First-principles data

TiN(111), with a full layer of O in the places of the next N, after adsorbing 6.5 F per nm², reaction 1/2 F2(g) → F(surface), 0.93 nm² slab cell
functional: rev-vdW-DF2//r²SCAN+rVV10
remark: not checked against measurements; a rebuilt layer, which a real surface needn't reach
mean reaction energy (from zero up to this coverage): -3.52 eV
mean reaction energy (from 3.2 per nm² up to this coverage): -3.11 eV

rearranged form of amorphous Si3N4 with NH2 and NH, after replacing 0.9 NH2 per nm² by F, reaction NH2(surface) + 1/2 F2(g) → F(surface) + 1/2 N2(g) + H2(g), 1.16 nm² cell
functional: rev-vdW-DF2//r²SCAN+rVV10
remark: not checked against measurements; its edge-sharing tetrahedra may be unusually reactive; one patch of a glass that a learned potential made
mean reaction energy (from zero up to this coverage): -2.88 eV

rearranged form of fluorinated β-Ga2O3(010), with terminal F and bridging F, after replacing 4.4 O per nm² by 2 F each, reaction O(surface) + F2(g) → 2 F(surface) + 1/2 O2(g), 1.37 nm² cell
functional: rev-vdW-DF2//r²SCAN+rVV10
remark: not checked against measurements; a rebuilt layer, which a real surface needn't reach
mean reaction energy (from zero up to this coverage): -3.80 eV

bare Mo(100) following chlorine adsorption, 1.3 × 10¹⁴ cm⁻² Cl added, reaction Cl(g) → Cl(surface), 0.79 nm² slab cell
functional: RPBE//r²SCAN+rVV10
remark: r2SCAN+rVV10 missed its lab check; a rebuilt layer, which a real surface needn't reach; r2SCAN+rVV10's magnetism here may be an artefact
mean reaction energy (from zero up to this coverage): -4.15 eV

initially bare Al(110), after adsorbing 8.9 N per nm², reaction NH3(g) → N(surface) + 3/2 H2(g), 0.90 nm² cell
functional: RPBE//r²SCAN+rVV10
remark: r2SCAN+rVV10 missed its lab check; a rebuilt layer, which a real surface needn't reach
mean reaction energy (from zero up to this coverage): -0.57 eV

Br-adsorbed Si(100) (θ = 5.1 Br/nm², clean starting surface: p(2×2), buckled dimers), reaction HBr(g) → Br(surface) + 1/2 H2(g), 1.18 nm² slab cell
functional: rev-vdW-DF2//r²SCAN+rVV10
remark: r2SCAN+rVV10 missed its lab check on metals
mean reaction energy (from zero up to this coverage): -1.81 eV

monolayer MoS2 with 2.9 H per nm² adsorbed, reaction 1/2 H2(g) → H(surface), 1.40 nm² slab cell
functional: r²SCAN+rVV10
remark: not checked against measurements
mean reaction energy (from zero up to this coverage): 1.50 eV
mean reaction energy (from 1.4 per nm² up to this coverage): 1.51 eV

initially bare wurtzite ZnO(10-10) with 1.5 O/nm² each replaced by 2 Br, reaction O(surface) + 2 HBr(g) → 2 Br(surface) + H2O(g), 1.34 nm² slab cell
functional: rev-vdW-DF2//r²SCAN+rVV10
remark: not checked against measurements
mean reaction energy (from zero up to this coverage): -2.51 eV
mean reaction energy (from 0.7 per nm² up to this coverage): -2.53 eV

fluorine-modified In2O3(111) (bixbyite, bare starting surface, 3.4 substitutions/nm², each replacing one O with 2 F), reaction O(surface) + F2(g) → 2 F(surface) + 1/2 O2(g), 1.78 nm² slab cell
functional: RPBE//r²SCAN+rVV10
remark: not checked against measurements; a rebuilt layer, which a real surface needn't reach
mean reaction energy (from zero up to this coverage): -4.29 eV

Ge(111), with one H on each top Ge atom, after replacing 7.2 H per nm² by I, reaction H(surface) + HI(g) → I(surface) + H2(g), 1.25 nm² cell
functional: RPA@PBEsol//r²SCAN+rVV10
remark: r2SCAN+rVV10 missed its lab check on metals
mean reaction energy (from zero up to this coverage): -0.88 eV

bare Ru(0001) following chlorine adsorption, 5.3 × 10¹⁴ cm⁻² Cl added, reaction HCl(g) → Cl(surface) + 1/2 H2(g), 0.76 nm² slab cell
functional: RPBE//r²SCAN+rVV10
remark: r2SCAN+rVV10 missed its lab check
mean reaction energy (from zero up to this coverage): -1.14 eV

AlN(10-10), with one OH on each top Al and one H on each top N, after replacing 1.1 OH per nm² by Cl, reaction OH(surface) + HCl(g) → Cl(surface) + H2O(g), 0.93 nm² slab cell
functional: HSE06//r²SCAN+rVV10
remark: not checked against measurements; the starting surface has a lower form
mean reaction energy (from zero up to this coverage): -0.18 eV

hydroxylated anatase TiO2(001) at 4.7 terminal OH per 100 Å² after adsorbing 3.1 HCl per 100 Å², reaction HCl(g) → HCl(surface, split or whole), 1.28 nm² slab cell
functional: rev-vdW-DF2//r²SCAN+rVV10
remark: not checked against measurements
mean reaction energy (from zero up to this coverage): -0.93 eV
mean reaction energy (from 1.6 per nm² up to this coverage): -0.94 eV

rearranged form of bare C54-TiSi2(001), after adsorbing 7.7 Cl per nm², reaction HCl(g) → Cl(surface) + 1/2 H2(g), 1.57 nm² slab cell
functional: RPBE//r²SCAN+rVV10
remark: not checked against measurements; a rebuilt layer, which a real surface needn't reach
mean reaction energy (from zero up to this coverage): -0.98 eV

bare Ir(111) following fluorine adsorption, 7.9 × 10¹⁴ cm⁻² F added, reaction F(g) → F(surface), 0.76 nm² slab cell
functional: rev-vdW-DF2//r²SCAN+rVV10
remark: r2SCAN+rVV10 missed its lab check
mean reaction energy (from zero up to this coverage): -3.59 eV

free-OH-terminated a-SiO2 with 0.7 HCl/nm² adsorbed (rearranged structure), reaction HCl(g) → HCl(surface, split or whole), 1.45 nm² slab cell
functional: HSE06//r²SCAN+rVV10
remark: not checked against measurements; a rebuilt layer, which a real surface needn't reach; its edge-sharing tetrahedra may be unusually reactive; one patch of a glass that a learned potential made
mean reaction energy (from zero up to this coverage): -1.35 eV

initially clean m-ZrO2(-111) with an adsorbed HF density of 0.8 × 10¹⁴ cm⁻², reaction HF(g) → HF(surface, split or whole), 1.33 nm² slab cell
functional: r²SCAN+rVV10
remark: not checked against measurements
mean reaction energy (from zero up to this coverage): -2.18 eV

(-111) surface of monoclinic HfO2, bare at first, after ligand exchange of 1.5 O per nm² at a ratio of 2 Cl per O, reaction O(surface) + Cl2(g) → 2 Cl(surface) + 1/2 O2(g), 1.31 nm² slab cell
functional: HSE06//r²SCAN+rVV10
remark: not checked against measurements
mean reaction energy (from zero up to this coverage): -1.28 eV

hydroxylated rutile SnO2(110), with 4.7 terminal OH and 4.7 bridging OH per nm², after replacing 7.0 OH per nm² by F, reaction OH(surface) + 1/2 F2(g) → F(surface) + 1/2 O2(g) + 1/2 H2(g), 1.29 nm² slab cell
functional: r²SCAN+rVV10
remark: not checked against measurements; sensitive to the slab's thickness
mean reaction energy (from zero up to this coverage): -0.42 eV

initially bare Cu(111), after adsorbing 6.1 N per nm², reaction N(g) → N(surface), 0.66 nm² cell
functional: RPBE//r²SCAN+rVV10
remark: r2SCAN+rVV10 missed its lab check; a rebuilt layer, which a real surface needn't reach
mean reaction energy (from zero up to this coverage): -3.34 eV

initially bare Si0.5Ge0.5(100), with buckled dimers (p(2×2)), after adsorbing 13.1 Br per nm², reaction HBr(g) → Br(surface) + 1/2 H2(g), 1.23 nm² slab cell
functional: HSE06//r²SCAN+rVV10
remark: r2SCAN+rVV10 missed its lab check on metals; a rebuilt layer, which a real surface needn't reach; one random arrangement of the alloy
mean reaction energy (from zero up to this coverage): -0.85 eV

bare Ag(100) following chlorine adsorption, 6.0 × 10¹⁴ cm⁻² Cl added, reaction 1/2 Cl2(g) → Cl(surface), 1.33 nm² slab cell
functional: RPBE//r²SCAN+rVV10
remark: r2SCAN+rVV10 missed its lab check
mean reaction energy (from zero up to this coverage): -1.33 eV
mean reaction energy (from 3.0 per nm² up to this coverage): -1.28 eV

initially bare NiAl(110), after adsorbing 1.1 Br per nm², reaction 1/2 Br2(g) → Br(surface), 0.92 nm² cell
functional: RPBE//r²SCAN+rVV10
remark: r2SCAN+rVV10 missed its lab check
mean reaction energy (from zero up to this coverage): -1.23 eV

initially unpassivated InP(110) with fluorine adsorbed to an areal density of 5.4 atoms/nm², reaction 1/2 F2(g) → F(surface), 1.47 nm² slab cell
functional: HSE06//r²SCAN+rVV10
remark: r2SCAN+rVV10 missed its lab check on metals; a rebuilt layer, which a real surface needn't reach
mean reaction energy (from zero up to this coverage): -3.37 eV
mean reaction energy (from 4.1 per nm² up to this coverage): -3.47 eV

initially bare α-MoO3(010), after replacing 0.8 O per nm² by 2 F each, reaction O(surface) + 2 HF(g) → 2 F(surface) + H2O(g), 1.29 nm² cell
functional: r²SCAN+rVV10
remark: not checked against measurements; the slab may be too thin
mean reaction energy (from zero up to this coverage): 0.00 eV

rearranged configuration of the OH-covered amorphous InGaZnO4 surface after exchange of 0.9 OH groups per nm² for Br, reaction OH(surface) + HBr(g) → Br(surface) + H2O(g), 1.16 nm² slab cell
functional: r²SCAN+rVV10
remark: not checked against measurements; one patch of a glass that a learned potential made
mean reaction energy (from zero up to this coverage): -1.08 eV

pristine MgO(100) after adsorption of 2.8 HF/nm², reaction HF(g) → HF(surface, split or whole), 1.41 nm² slab cell
functional: rev-vdW-DF2//r²SCAN+rVV10
remark: not checked against measurements; a rebuilt layer, which a real surface needn't reach
mean reaction energy (from zero up to this coverage): -1.40 eV
mean reaction energy (from 0.7 per nm² up to this coverage): -1.54 eV

initially bare Ni(100), after adsorbing 12.5 S per nm², reaction S(g) → S(surface), 0.96 nm² cell
functional: RPBE//r²SCAN+rVV10
remark: r2SCAN+rVV10 missed its lab check; a rebuilt layer, which a real surface needn't reach; its electronic state is in doubt; this coverage is unstable against its neighbours, or a lower structure was missed
mean reaction energy (from zero up to this coverage): -4.16 eV

initially bare RuAl(110), after adsorbing 4.0 O per nm², reaction 1/2 O2(g) → O(surface), 1.00 nm² cell
functional: RPBE//r²SCAN+rVV10
remark: r2SCAN+rVV10 missed its lab check; r2SCAN+rVV10's magnetism here may be an artefact; this coverage is unstable against its neighbours, or a lower structure was missed
mean reaction energy (from zero up to this coverage): -2.61 eV
mean reaction energy (from 1.0 per nm² up to this coverage): -2.62 eV

bare W(110) following oxygen adsorption, 3.5 × 10¹⁴ cm⁻² O added, reaction O(g) → O(surface), 0.85 nm² slab cell
functional: rev-vdW-DF2//r²SCAN+rVV10
remark: r2SCAN+rVV10 missed its lab check
mean reaction energy (from zero up to this coverage): -7.47 eV

F-substituted GaN(0001) (1.0 NH2 replaced per nm², top Ga initially 75% NH2-capped and 25% NH3-capped), reaction NH2(surface) + HF(g) → F(surface) + NH3(g), 1.05 nm² slab cell
functional: r²SCAN+rVV10
remark: not checked against measurements; the polar slab has an unscreened field
mean reaction energy (from zero up to this coverage): -1.29 eV